Computed values

1. surface reaction Si2Cl6* → SiCl2SiCl3* + Cl* on silicon-terminated NbSi2(10-12) precovered with 3.3 N(CH3)2/nm², cell cross-section 1.53 nm^2: optB88-vdW//rev-vdW-DF2 (remark: the same calculation in rev-vdW-DF2 missed its lab check on clean surfaces' barriers; the layer rearranges into a higher form than its reference, and a lower one may exist; the search may have missed a lower arrangement of the layer; getting through the layer probably has a higher barrier) energy of the transition state relative to the gas-phase reactant -0.73 eV
2. Al-doped MgZnO2 (Pmc2₁), 6.25% Al_Mg, 1.3×10²¹ cm⁻³, long-range-ordered alloy, regularly spaced neutral dopants, constrained to the pristine r2SCAN cell, no SO coupling: LAK on r2SCAN geometries (remark: the same calculation in HSE06 missed its lab check) computed change in the band gap on doping (between the host-like band edges) -0.041 eV
3. Nb4N3 (space group I4/mmm), Na in solid solution, chemical-potential range limited by precipitation of the pure elements or by vacancies forming spontaneously, without other compounds as competing phases: r2SCAN (remark: this method missed its lab check) equilibrium activation energy of diffusion by Nb vacancies, from its most stable site (Nb-rich) 5.25 eV, equilibrium activation energy of diffusion by Nb vacancies, from its most stable site (N-rich) 3.62 eV
4. gaseous SnMe3(O2CH), name: (formato)trimethyltin: G0W0@ωB97X-D3(BJ)//ωB97X-D3(BJ) (remark: not checked against measurements) binding energy of occupied level 8 (counted from the highest, with levels of like energy grouped) 14.9 eV, binding energy of occupied level 9 (counted from the highest, with levels of like energy grouped) 15.0 eV, binding energy of occupied level 10 (counted from the highest, with levels of like energy grouped) 16.1 eV, binding energy of occupied level 11 (counted from the highest, with levels of like energy grouped) 16.8 eV, binding energy of occupied level 12 (counted from the highest, with levels of like energy grouped) 20.1 eV, binding energy of occupied level 13 (counted from the highest, with levels of like energy grouped) 22.2 eV
5. interstitially incorporated Na in amorphous TiB2, atom relaxed after insertion at the largest voids, unweighted mean over sites: RPBE on r2SCAN geometries (remark: not checked against measurements; a learned potential made the glass; an estimate, as the glass settled further at some sites; the glass settled further at some sites) solution energy (against bulk Na) 1.43 eV
6. t-Hf0.5Zr0.5O2 (101) slab in vacuum (P42/nmc, 5 cation layers), indexed using lattice parameters 3.6, 3.6 and 5.2 Å, alternating planes of hafnium and zirconium, uptake of 3 NH3 per 45 Å² cell on each face: LDA on r2SCAN+rVV10 geometries (remark: not checked against measurements; it may have no barrier to the lower form; sensitive to the arrangement of H; only metastable) magnitude of the difference between its faces' vacuum levels 0.07 eV
7. elementary step *CH3CH2I → *C2H5 + *I on Rh(111) in the presence of 1.9 adsorbed MeCp per nm², cell cross-section 1.57 nm^2: RPBE//rev-vdW-DF2 (remark: the reactant is unbound in this method, so this means little) activation barrier from the adsorbed reactant 0.51 eV
8. amorphous InGaZnO_x (In/Ga/Zn molar ratio 3/2/1), O atom (bonded to 2 Ga; to 1 In and 2 Ga without the defect; 3.69 Å from the defect) at interstitial H (charge -1; as a hydroxyl; nearest metals Ga at 2.3 Å, In at 2.5 Å, Ga at 2.5 Å, In at 2.6 Å and In at 2.9 Å): r2SCAN (remark: not checked against measurements; a learned potential made the glass; metals trap two of the electrons, and in HSE06 such forms are almost never as stable as charge +1; includes a lasting rearrangement of the glass; without the cell's charged background, about 0.2 eV higher per unit of positive charge; with the core hole its sign may differ) initial-state O 1s binding-energy shift (relative to its element's mean in the defect-free film) -1.13 eV, initial-state O 1s binding-energy shift (relative to the same atom without the defect) -1.09 eV
9. Ga7AlAs8 (space group F-43m), Si on Ga's site, an ordered alloy, on the 4a site with 4 As neighbours at a mean 2.46 Å: DD-RSH-CAM distance from the Si atom to its nearest neighbour, As (charge +1) 2.38 Å, displacement of the Si atom from the lattice site (charge +1) 0.00 Å, distance from the Si atom to its nearest neighbour, As (charge 0) 2.39 Å, displacement of the Si atom from the lattice site (charge 0) 0.06 Å
10. a 3-atom Zn cluster on monolayer 1T-PtSe2, lowest form found, unreacted with the surface: rev-vdW-DF2 (remark: the same calculation in r2SCAN+rVV10 missed its lab check) binding energy per atom against isolated adatoms (positive if bound) 0.12 eV, energy to detach one atom as an isolated adatom 0.21 eV, energy per atom relative to the bulk metal 0.79 eV, binding energy per atom against free atoms (positive if bound) 0.31 eV
11. AlN, pair made of a sulfur atom occupying a nitrogen lattice site and a scandium atom occupying an aluminum lattice site, energetically preferred configuration in each charge state: DD-r2SCAN (remark: not checked against measurements) lowest principal value of the elastic dipole (positive if it expands the crystal) (charge +1, Fermi level at the valence band top) 24.7 eV, middle principal value of the elastic dipole (positive if it expands the crystal) (charge +1, Fermi level at the valence band top) 26.4 eV, highest principal value of the elastic dipole (positive if it expands the crystal) (charge +1, Fermi level at the valence band top) 26.4 eV
12. a-Ga-Zn-O (cation ratio Ga:Zn = 1:2), O atom (neighbours Zn at 1.97 Å (which has 4 O), Zn at 1.97 Å (4 O), Zn at 1.98 Å (4 O), Zn at 2.25 Å (4 O); 2.31 Å from the defect) at an O vacancy (charge 0; the missing O was bonded to 4 Zn; nearest metals Zn at 1.7 Å, Zn at 1.8 Å, Zn at 2.0 Å, Zn at 3.1 Å and Zn at 3.3 Å): r2SCAN ΔSCF (remark: not checked against measurements; a learned potential made the glass) core-level O 1s binding-energy shift (relative to its element's mean in the defect-free film) -0.73 eV
13. Ir(100) with adsorbed cyclo-C(CH2)CHCHCHCH: detailed balance with unit sticking on RPBE//rev-vdW-DF2 (remark: the same calculation in rev-vdW-DF2 missed its lab check on binding energies) log10 of the desorption rate constant in s⁻¹ (200 °C) -8.7, log10 of the desorption rate constant in s⁻¹ (300 °C) -3.9, log10 of the desorption rate constant in s⁻¹ (400 °C) -0.6
14. bilayer of GaSe-type GaInSe2 (Se-Ga-In-Se from the bottom) on GaSe-type GaInSe2 (Se-In-Ga-Se from the bottom) midway between AbbA BaaB and AbbA CbbC stacking, stacking sequence read from the bottom up, capital letters denote anions: rev-vdW-DF2 (remark: not checked against measurements; sensitive to the choice of valence shells) energy relative to AbbA BaaB stacking 13.15 meV per unit cell, interlayer spacing between the facing atomic planes 3.264 Å
15. gaseous IrOBr2, name: dibromooxoiridium: G0W0@ωB97X-D3(BJ)//ωB97X-D3(BJ) (remark: not checked against measurements) binding energy of occupied level 13 (counted from the highest, with levels of like energy grouped) 14.2 eV, binding energy of occupied level 14 (counted from the highest, with levels of like energy grouped) 15.6 eV, binding energy of occupied level 15 (counted from the highest, with levels of like energy grouped) 15.7 eV, binding energy of occupied level 16 (counted from the highest, with levels of like energy grouped) 15.7 eV, binding energy of occupied level 17 (counted from the highest, with levels of like energy grouped) 16.1 eV, binding energy of occupied level 18 (counted from the highest, with levels of like energy grouped) 24.7 eV
16. zincblende SiGe, pair made of a tin atom occupying a germanium lattice site and hydrogen in an interstitial position, an ordered alloy, charge 0, spin 1/2, about C3v symmetry, nucleus: H with 1 Si at 1.56 Å, part of the defect, 4.41 Å from the atom with the most spin: HSE06 (remark: this charge is never the stable one; sensitive to the k-mesh) net spin on the atom (in its Voronoi cell) 0.064 electrons, net s spin on the atom (in its PAW sphere) 0.033 electrons
17. clean InP(110), etch step CH3F(g) → CH3 (on 1 P) + F (on 1 In) (CH3F breaking its C-F bond), 1.47 nm^2 surface supercell: r2SCAN+rVV10 zero-point correction to the activation barrier (from the adsorbed state) -0.04 eV, zero-point correction to the transition-state energy (relative to the separated reactants) -0.01 eV, zero-point correction to the adsorption energy before reaction 0.04 eV, zero-point correction to the reaction energy (from the separated reactants to the product) -0.01 eV
18. α-cristobalite SiO2(101) with 4.9 single silanols per nm², Sb atom (in C6H18Cl2GeSbSi2; bonded to Ge and 2 Si) of the adsorbed product of the step O-GeCl3* + Sb(SiMe3)3 → O-GeCl2(Sb(SiMe3)2)* + SiMe3Cl (earlier: GeCl4 binds at O-H and loses Cl as HCl), coverage 0.61 per nm²: r2SCAN on r2SCAN+rVV10 geometries (remark: the product may have lower forms; less sure, as electrons probably drifted into a level that the hole pulls down) Bader charge of Sb (with the core hole, counting its charge) -0.31 e, adsorbate's gain of Bader electrons with the core hole (which overstates the charge transfer) 0.12
19. ferroelectric orthorhombic HfO2, pair made of a magnesium atom occupying a hafnium lattice site and a zirconium atom occupying a hafnium lattice site, energetically preferred configuration in each charge state: DD-r2SCAN (remark: not checked against measurements) relaxation volume (charge -2, Fermi level at the valence band top) 3.0 Å³, relaxation volume (charge -2, Fermi level at the conduction band bottom) -0.6 Å³, slope of the formation energy with tensile biaxial strain in the (001) plane (charge -2, Fermi level at the valence band top) -35 meV/%, slope of the formation energy with tensile strain under uniaxial stress along [100] (charge -2, Fermi level at the valence band top) 26 meV/%
20. initially adsorbate-free W(110) slab with F added at an areal density of 7.1 nm⁻², recoil ejection of WF from the surface, WF kicked as a unit along the outward surface normal, shared ligands included, bound by 10 W-W, 1 W-F and 1 F-W bonds, W 1.55 Å below the topmost atom, 0.85 nm² supercell, T = 0 K: r2SCAN molecular dynamics (remark: this method missed its lab check on differences between elements' cohesive energies; it probably has to squeeze past another atom; the threshold for a recoil of one of its atoms alone could be quite different) threshold recoil energy 11.7 eV, ratio of the threshold recoil energy to the frozen-atom removal energy 1.19
21. monoclinic ZrO2, bismuth atom occupying a zirconium lattice site, total magnetization (μB): 1 for q = 0, 0 for q = -1: r2SCAN + one-dimensional multiphonon theory with HSE06 coupling (remark: one charge is never the lowest (negative U); other routes probably dominate; such values missed their lab check badly, and real capture can be far faster) direct multiphonon capture cross-section at 300 K (electron capture at charge 0) 5.6e-24 cm²
22. breaking of the Ti-O bond in a cluster model of TiO2, TiF3-OTi(OH)3, on reaction with HCl in the aqueous phase, microsolvated by 3 additional H2O, c(preassociated etchant) = 1 mol/L, entering ligand first adds to the metal center: ωB97M-V/SMD//B3LYP-D4 (remark: this method missed its lab check; the change with temperature is unreliable; the metal has fewer neighbors than in many solids, so may react far more easily than its film; the metal may hold too few waters; ωB97M-V's barriers on metals are below measured ones; forms with a further bridge, which can be much lower, were left out) Gibbs energy barrier at 80 °C (largest rise from the reactants or any minimum reached first) 63.8 kJ/mol, log10 of the Eyring rate per bond in s⁻¹ (80 °C, 1 mol/L of preassociated etchant) 3.4
23. 4H-SiC (space group P63mc), O on C's site next to interstitial H, on the quasi-cubic site of C, net spin 1 μB at charge 0 and 0 μB at charge -1, in a metastable form at charge 0: HISS (remark: one vibration describes it poorly; from an extrapolated curve; such values missed their lab check) Huang Rhys factor (charge -1, from the geometry of charge 0) 23
24. YAG (Y3Al5O12) (space group Ia-3d), gold in an interstitial position: r2SCAN distance from the Au atom to its nearest neighbour, O (charge +5) 1.97 Å, distance from the Au atom to its nearest neighbour, O (charge +3) 1.91 Å, distance from the Au atom to its nearest neighbour, O (charge +1) 1.96 Å, distance from the Au atom to its nearest neighbour, Al (charge -1) 2.38 Å
25. product complex of the vapor-phase ligand redistribution BBr3 + AlI3 → BBr2I + AlBrI2, multiplicity = 1: ωB97X-D3(BJ) entropy at 298 K and 1 bar relative to the separated reactants -155.2 J/(mol K), total Hirshfeld charge on the first reactant's atoms -0.08 e
26. shorted MIM capacitor with a wurtzite AlN(0001) dielectric and Pt(111) electrodes, 8 cation planes thick, fcc Pt strained to fit the film, single domain, with 1/3 F added for each outermost cation at its top interface, polarized away from the top interface: r2SCAN+rVV10 (remark: the same calculation in HSE06 missed its lab check; an interface reacted) electron barrier (interface that the polarization points away from) 3.05 eV, electron barrier (interface that the polarization points toward) 3.53 eV, hole barrier (interface that the polarization points away from) 1.89 eV, hole barrier (interface that the polarization points toward) 1.41 eV
27. GaP (space group F-43m), substitutional Si on the Ga site at the Ga core of the undissociated 60° dislocation, Burgers vector 1/2⟨110⟩, line along ⟨110⟩, glide plane (111), core structure: glide set, with a 5/7 ring and a single period, one defect per 15.4 Å of line: r2SCAN distance from Si to its nearest atom (at the core, charge -1) 2.23 Å, Löwdin charge of Si (at the core, charge -1) 0.16 e, distance of its best site from the core's centre (charge -1) 1.1 Å, excess Voronoi volume of its best site in the clean core (charge -1) 18.7 %
28. WN (space group Pm-3m), Cd migration by the interstitial mechanism: PBEsol on r2SCAN geometries (remark: not checked against measurements) migration barrier (in all three dimensions) 4.91 eV, solution energy at the highest saddle (against bulk Cd) 9.32 eV, energy of the true interstitial above the lowest form, where it takes a host atom's site 0.44 eV, migration barrier as a true interstitial, never resting on a host atom's site 4.47 eV
29. Al(C2H5)3 adsorbed on the mixed aluminum/rhodium-terminated (110) face of RhAl already covered with 5.9 chlorine atoms per square nanometer, cell cross-section 1.01 nm^2: RPBE//rev-vdW-DF2 (remark: the same calculation in rev-vdW-DF2 missed its lab check on clean surfaces; the layer rearranges into a higher form than its reference, and a lower one may exist; it may split as it lands) adsorption energy (negative if bound) 0.75 eV
30. W2C (space group P-31m), Cl bound to the C vacancy, lowest-energy C site, Cl coordinated by 6 W and 7 C: r2SCAN shortest Cl-W distance 2.39 Å, shortest Cl-C distance 2.82 Å, distance of Cl from the nearest ideal W site (an occupied one) 1.89 Å, distance of Cl from the nearest vacated C site 1.9 Å
31. La–tBu bond cleavage in gaseous La(tBu)Cl2 to form LaCl2 and tBu: CCSD(T)//ωB97X-D3(BJ) (remark: not checked against measurements) bond dissociation energy at 0 K 2.59 eV
32. a-InGaZnO4 (6.9 OH/nm²), band of the bend of OH bonded to Ga (one mode per cell) at the reacting site after the step O-Si(SiCl3)Cl2* + H2O → O-Si(SiCl3)Cl(OH)* + HCl (earlier: Si2Cl6 binds at O-H and loses Cl as HCl; SiCl3 = trichlorosilyl), supercell cross-section 1.2 nm²: rev-vdW-DF2 (remark: such values missed their lab check in r2SCAN+rVV10; one small patch, and a learned potential made the glass; the product may have lower forms) harmonic wavenumber 847 cm-1